Q: What does DFT-r2SCAN give for RhGe2 (C2/m)?
A: The ε2^inter(0.5 eV) is 24, the ε2^inter(0.75 eV) is 27, the ε2^inter(1 eV) is 25, the ε2^inter(1.25 eV) is 19, the ε2^inter(1.5 eV) is 19 and the ε2^inter(2 eV) is 25.

Task: estimate the DFT-r2SCAN result for ordered Hf0.5Zr0.5TiP (I4mm).
Answer: ε2^inter(0.5 eV) 53, ε2^inter(0.75 eV) 31, ε2^inter(1 eV) 30, ε2^inter(1.25 eV) 30, ε2^inter(1.5 eV) 26 and ε2^inter(2 eV) 20

Task: estimate the DFT-r2SCAN result for CoS2 (Pnnm).
Answer: ε2^inter(3 eV) 12 and ε2^inter(5 eV) 6.0

Q: What does DFT-r2SCAN give for Ir2PdAl8 (Immm)?
A: The ε2^inter(3 eV) is 18 and the ε2^inter(5 eV) is 11.

Task: estimate the DFT-r2SCAN result for Mg4NiIn (Immm).
Answer: ε2^inter(3 eV) 9.6 and ε2^inter(5 eV) 2.1

Q: What does r2SCAN+rVV10 give for BaSr2Ni (Cmcm)?
A: The ε2^inter(3 eV) is 4.9 and the ε2^inter(5 eV) is 2.0.

Q: What does DFT-r2SCAN give for La5Pb3I (P63/mcm)?
A: The ε2^inter(3 eV) is 11 and the ε2^inter(5 eV) is 7.4.

Q: What does DFT-r2SCAN give for Pd2PtGa8 (C2/m)?
A: The ε2^inter(3 eV) is 15 and the ε2^inter(5 eV) is 8.1.

Q: What does DFT-r2SCAN give for CeSn3 (Pm-3m)?
A: The ε2^inter(3 eV) is 14 and the ε2^inter(5 eV) is 6.3.

Task: estimate the DFT-r2SCAN result for YPd6Zn5 (Cmmm).
Answer: ε2^inter(3 eV) 12 and ε2^inter(5 eV) 6.0

Task: estimate the DFT-r2SCAN result for LaSeS (I4/mmm).
Answer: ε2^inter(0.5 eV) 1.1, ε2^inter(0.75 eV) 1.3, ε2^inter(1 eV) 6.4, ε2^inter(1.25 eV) 2.1, ε2^inter(1.5 eV) 1.2 and ε2^inter(2 eV) 1.2

Task: estimate the DFT-r2SCAN result for Pd2CuZn3 (P4/mmm).
Answer: ε2^inter(3 eV) 7.0 and ε2^inter(5 eV) 7.8

Q: What does r2SCAN+rVV10 give for Ca2LaZn2Ge2 (R-3m)?
A: The ε2^inter(0.5 eV) is 28, the ε2^inter(0.75 eV) is 29, the ε2^inter(1 eV) is 19, the ε2^inter(1.25 eV) is 14, the ε2^inter(1.5 eV) is 15 and the ε2^inter(2 eV) is 16.

Task: estimate the DFT-r2SCAN result for La2NiAu2 (C2/m).
Answer: ε2^inter(3 eV) 9.2 and ε2^inter(5 eV) 5.4

Q: What does DFT-r2SCAN give for Y4GeSeS2 (P2/m)?
A: The ε2^inter(0.5 eV) is 17, the ε2^inter(0.75 eV) is 9.9, the ε2^inter(1 eV) is 5.6, the ε2^inter(1.25 eV) is 3.9, the ε2^inter(1.5 eV) is 3.5 and the ε2^inter(2 eV) is 5.7.

Task: estimate the DFT-r2SCAN result for ordered CaMg0.5Zn1.5Ag2 (P-4m2).
Answer: ε2^inter(3 eV) 2.6 and ε2^inter(5 eV) 3.7

Task: estimate the DFT-r2SCAN result for Lu2Pd2Pb (P4/mbm).
Answer: ε2^inter(3 eV) 12 and ε2^inter(5 eV) 6.3

Task: estimate the r2SCAN+rVV10 result for Nb2Se3 (P3m1).
Answer: ε2^inter(0.5 eV) 54, ε2^inter(0.75 eV) 17, ε2^inter(1 eV) 11, ε2^inter(1.25 eV) 8.7, ε2^inter(1.5 eV) 9.7 and ε2^inter(2 eV) 11

Task: estimate the DFT-r2SCAN result for LiTb5Sn3 (P63/mcm).
Answer: ε2^inter(0.5 eV) 29, ε2^inter(0.75 eV) 19, ε2^inter(1 eV) 19, ε2^inter(1.25 eV) 18, ε2^inter(1.5 eV) 19 and ε2^inter(2 eV) 16

Task: estimate the DFT-r2SCAN result for YAsS (P4/nmm).
Answer: ε2^inter(0.5 eV) 1.2, ε2^inter(0.75 eV) 0.42, ε2^inter(1 eV) 2.9, ε2^inter(1.25 eV) 16, ε2^inter(1.5 eV) 8.1 and ε2^inter(2 eV) 3.7

Task: estimate the DFT-r2SCAN result for HfZrAu6 (C2/m).
Answer: ε2^inter(0.5 eV) 54, ε2^inter(0.75 eV) 51, ε2^inter(1 eV) 30, ε2^inter(1.25 eV) 19, ε2^inter(1.5 eV) 15 and ε2^inter(2 eV) 13

Task: estimate the DFT-r2SCAN result for Rh8In (I4/mmm).
Answer: ε2^inter(3 eV) 15 and ε2^inter(5 eV) 5.0

Q: What does DFT-r2SCAN give for IrPt2 (I4/mmm)?
A: The ε2^inter(3 eV) is 13 and the ε2^inter(5 eV) is 4.7.

Task: estimate the DFT-r2SCAN result for Mg4Rh3Ag (I4/mmm).
Answer: ε2^inter(3 eV) 8.7 and ε2^inter(5 eV) 4.2